* amorphous HfO2 surface with F at an areal density of 6.7 atoms/nm², surface F atom (bonded to Hf; 1.7 Å below the adsorbate-free surface's top heavy atom) beside intact adsorbed PH3, adsorbed at a surface density of 0.84 × 10¹⁴ per cm²: r2SCAN+rVV10 (remark: one small patch, and a learned potential made the glass; the surface is metastable, as it has a lower form; a bond of the surface opens) r(F-Hf) 1.96 Å